First-principles data

When InNd3C (Pm-3m, cubic) is calculated with r²SCAN+rVV10, the ρ is 6.96 g/cm3, the ΔE vs. competing phases is -34 meV/atom and the N(E_F) is 0.30 per eV per atom.
We ran r2SCAN on Al4Ca2Si5O18 (Cccm, orthorhombic) and found that its ρ is 2.45 g/cm3, its ΔE vs. competing phases is 23 meV/atom and its cohesive energy is 6.41 eV per atom.
When ThGeO4 (I4_1/a, tetragonal) is calculated with r²SCAN+rVV10, the ρ is 8.05 g/cm3, the ΔE vs. competing phases is 1 meV/atom and the cohesive energy is 6.71 eV per atom. Experimentally, it has a density of 7.98 g/cm³ (scheelite (α), directly measured density).
We ran r2SCAN on Mn3Nb2Si (P6_3/mmc, hexagonal) and found that its ρ is 7.66 g/cm3, its ΔE vs. competing phases is 25 meV/atom, its cohesive energy is 4.84 eV per atom and its N(E_F) is 0.83 per eV per atom.
We ran r2SCAN on Pd4YLa (F-43m, cubic) and found that its ρ is 9.34 g/cm3, its ΔE vs. competing phases is 96 meV/atom, its cohesive energy is 4.87 eV per atom and its N(E_F) is 0.26 per eV per atom.
When Ca3In2O6 (Pmc21) is calculated with r2SCAN, the ρ is 5.08 g/cm3, the ΔE vs. competing phases is 30 meV/atom and the cohesive energy is 5.14 eV per atom.
We ran r²SCAN+rVV10 on Mg2Nd3Sb3 (P6_3/mcm, hexagonal) and found that its ρ is 6.29 g/cm3, its ΔE vs. competing phases is 264 meV/atom and its N(E_F) is 0.69 per eV per atom.
We ran r²SCAN+rVV10 on spinel In5CuS8 and found that its ρ is 4.87 g/cm3, its ΔE vs. competing phases is -15 meV/atom and its cohesive energy is 3.75 eV per atom. When Cu0.5In2.5S4 (alloy, spinel, Fd-3m) is measured, the density is 4.85 g/cm³ (X-ray density).
We ran r2SCAN on Ti2CrTe4 (C2/m, monoclinic) and found that its ρ is 6.16 g/cm3, its ΔE vs. competing phases is -8 meV/atom, its cohesive energy is 3.88 eV per atom and its N(E_F) is 0.26 per eV per atom.
When BiGe4Te5 (Immm, orthorhombic) is calculated with r2SCAN, the ρ is 6.73 g/cm3, the ΔE vs. competing phases is 146 meV/atom, the cohesive energy is 2.89 eV per atom and the N(E_F) is 0.36 per eV per atom.
We ran PBEsol on V2Lu2O7 (I-4m2, tetragonal) and found that its ρ is 7.69 g/cm3, its ΔE vs. competing phases is 43 meV/atom and its N(E_F) is 0.23 per eV per atom.
We ran r2SCAN on Li2CaSiO4 (I-42m) and found that its ρ is 2.96 g/cm3, its ΔE vs. competing phases is -18 meV/atom and its cohesive energy is 5.55 eV per atom.
We ran r2SCAN on SnLa3O2 (I4/mmm, tetragonal) and found that its ρ is 6.61 g/cm3, its ΔE vs. competing phases is 16 meV/atom, its cohesive energy is 5.86 eV per atom and its N(E_F) is 0.35 per eV per atom.
When K6Co2O7 (P21/c) is calculated with r²SCAN+U, the ρ is 2.84 g/cm3 and the ΔE vs. competing phases is -14 meV/atom.
We ran r2SCAN on M'-TaGdO4 and found that its ρ is 8.81 g/cm3, its ΔE vs. competing phases is -63 meV/atom and its cohesive energy is 7.40 eV per atom.
When cubic double perovskite MoCaBa2O6 is calculated with r2SCAN, the ρ is 5.70 g/cm3, the ΔE vs. competing phases is -46 meV/atom and the cohesive energy is 5.83 eV per atom.